First-principles data

With RPBE, we obtain for the Σ3 (112)[1-10] symmetric tilt grain boundary in fluorite CoSi<sub>2</sub> with P at the Si site (number of solute atoms per unit GB area = 0.96 nm⁻²) (remark: not checked against measurements; the solute's site lies off the boundary plane) a segregation energy from the same sort of site in bulk CoSi2 (negative if bound) (most stable site) of -0.03 eV.